DFT results

| crystal | symmetry | theory | remark | highest zone-center phonon frequency [cm⁻¹] |
|---|---|---|---|---|
| CdSO4·H2O | P21/c | r2SCAN | without LO-TO splitting | 3303 |
| InGeSe3 | No. 162 | r²SCAN+rVV10 | without LO-TO splitting | 324 |
| AgAl5S8 | No. 216 | r2SCAN | without LO-TO splitting | 471 |
| Ba3Sb2O6 | No. 2 | r2SCAN | without LO-TO splitting | 697 |